Computed values

OH/H-terminated Si(100)-(2×1) (one of each per dimer, all OH on the same side of the dimer row), reaction O-H* + SiH3(NiPr2) → O-SiH3* + HNiPr2 (first ligand exchange), A_cell = 1.18 nm² by RPBE//r2SCAN+rVV10 (remark: not checked against measurements) → adsorption energy before reaction (negative if bound) 0.39 eV, reaction energy (from the separated reactants to the separated products) -0.56 eV, reaction energy (from the separated reactants to the adsorbed products, before desorption) -0.15 eV, desorption energy of the gaseous product -0.41 eV
α-cristobalite SiO2(101) with 4.9 single silanols per nm², reaction O-H* + Hf(MeCp)2Me(OMe) → O-Hf(MeCp)Me(OMe)* + MeCpH (first ligand exchange), 1.63 nm² cell by HSE06-D3(BJ)//r2SCAN+rVV10 (remark: not checked against measurements) → adsorption energy before reaction (negative if bound) -1.28 eV, reaction energy (from the separated reactants to the separated products) -0.74 eV, reaction energy (from the separated reactants to the separated products, at the best site found) -1.05 eV, reaction energy (from the separated reactants to the adsorbed products, before desorption) -0.88 eV, desorption energy of the gaseous product 0.14 eV